Calculations on the (11-20) surface of InAlO3 (space group R3c) (10.2 Å film) with DFT (LDA) yield an ionization energy of 6.88 eV.
With DFT (PBEsol), we obtain for the (112̄0) CuPt-ordered GaInSb₂ surface (space group No. 160) (4.5 Å thick film) an ionization energy of 4.86 eV.